Calculated properties

unsupported 4-cation-layer (101) slab cleaved from ferroelectric o-Hf0.5Zr0.5O2 (Pca21), polarization along c, alternating Hf and Zr planes, 1 F⁻ adsorbed on the positive surface and as many O replaced by F on the negative surface per 37 Å² cell; LDA on r²SCAN+rVV10 geometries (remark: not checked against measurements; the bare film is only metastable); energy change from the bare film (per pair of charges put on the faces, taking up HF and giving off H2O, negative if favorable) -3.420 eV
unsupported 8-cation-layer (101) slab cleaved from ferroelectric o-ZrO2 (Pca21), P along c, 1 F⁻ adsorbed on the P+ surface and 1 F substituting for O on the P− surface per 37 Å²; HSE06 on r²SCAN+rVV10 geometries (remark: not checked against measurements; the bare film is only metastable); energy change from the bare film (per pair of charges put on the faces, taking up HF and giving off H2O, negative if favorable) -3.957 eV; change in ionisation energy from the bare film (from the bulk band edge, mean of both faces) 0.45 eV
unsupported 6-cation-layer HfO2 (100) slab cleaved from the antipolar Pbca phase, NH3 adsorbed on both surfaces at 1 per 26 Å² each, indexed to lattice parameters 10.0, 5.2 and 5.0 Å; LDA on r²SCAN+rVV10 geometries (remark: not checked against measurements; the bare film is only metastable); energy change from the bare film (per NH3 taken up, negative if favorable) -1.965 eV